First-principles data

r2SCAN+D3(BJ) predicts that 1T-tin diselenide (under +3% shear between [11-20] and [1-100]) has an energy relative to the unstrained cell of 3.017 meV/atom and a shear stress of 1.225 GPa.
optB88-vdW predicts that WMo2Se2Te4 (space group P3m1) (biaxially strained by -2% in the (0001) plane) has a volume of 25.0 Å³ per atom.
vdW-DF gives BaSrPdGa (space group R3m) (at p = 6 GPa) a density of states within about 0.2 eV of the Fermi level of 0.782 states/eV per atom and a mean Fermi velocity of 3.245 10⁵ m/s.
PBEsol gives Ge3CO8 (space group C2) (remark: doubtful) a hole mass (harmonic mean over directions) of 5.099 m_e.
optPBE-vdW predicts that Ru4RhAg (space group P-6m2) has a volume of 14.6 Å³ per atom.
BLYP predicts that SrNiAuZn2 (space group Cmcm) has a formation energy of -0.47 eV per atom.
vdW-DF2 predicts that Rh10NiPt (space group I4/mmm) has a net magnetic moment of 0.12 μB per atom.
SCAN predicts that TiTa2Al2 (space group P4/mbm) has a volume of 16.5 Å³ per atom.
PBEsol predicts that L12 HfPt3 (space group Pm-3m) ((001) biaxial strain, ε∥ = -2.25%, ε⊥ = 0) has a density of states within about 0.2 eV of the Fermi level of 0.068 states/eV per atom, an energy relative to the unstrained cell of 31.39 meV/atom and a mean in-plane stress, positive in tension of -14.98 GPa.
PET-OMat-S (machine-learned potential) predicts that Mo2GaC MAX phase (space group P6_3/mmc) (remark: without LO-TO splitting) has a highest zone-center phonon frequency of 576 cm⁻¹.
r2SCAN predicts that Ti3ZnAl3Si2 (space group P-62m) has a density of states within about 0.2 eV of the Fermi level of 0.632 states/eV per atom.
PBEsol0 predicts that BaZrP2O8 (space group P-3m1) has a lowest optical phonon at the zone centre (negative if imaginary) of -43.02 cm⁻¹.
r2SCAN gives K5AuI4 (space group C2/m) (remark: without LO-TO splitting) a highest zone-center phonon frequency of 125 cm⁻¹.
PBEsol gives TaNb2Ga (space group P4/mmm) (remark: without LO-TO splitting) a highest zone-center phonon frequency of 228 cm⁻¹.
PBEsol predicts that RbLiZnS2 (space group C2/c) ((100) biaxial strain, ε∥ = +4.5%, ε⊥ = 0) has a computed smallest direct gap of 2.305 eV.
OFR2 gives MgTiCuZn (space group F-43m) (at 5 GPa) a volume of 14.2 Å³ per atom.
r2SCAN gives Ni6FeSb (space group Cmmm) a density of states within about 0.2 eV of the Fermi level of 0.970 states/eV per atom, a spin polarisation near the Fermi level of -54.60 % and a largest spin moment on one atom of 3.240 μB.
HSE06+D3 gives silver cyanide (space group P6mm) a volume of 20.1 Å³ per atom.
HSE06 predicts that Hf2TiN3 (space group I4/mmm) has a computed band gap of 0.00 eV.
r2SCAN predicts that SrMg2Zn2Ga2 (space group R-3m) has a density of states within about 0.2 eV of the Fermi level of 0.247 states/eV per atom.
PBEsol predicts that Ba2Cu2Cd2S5 (space group C2/m) (uniaxially strained by +1% along [001]) (remark: doubtful) has a static dielectric constant of 16.7.
MACE-MPA-0 (machine-learned potential) gives TaNi6Sn (space group P4/mmm) a volume of 12.6 Å³ per atom.
MACE-MPA-0 (machine-learned potential) predicts that Cd3ZnSe3Te (space group Cm) has a formation energy of -0.59 eV per atom.
PET-MAD-S 1.6 (machine-learned potential) predicts that molybdenum phosphide (space group P-6m2) (under +4.5% shear between [0001] and [11-20]) has an energy relative to the unstrained cell of 13.78 meV/atom and a shear stress of 6.784 GPa.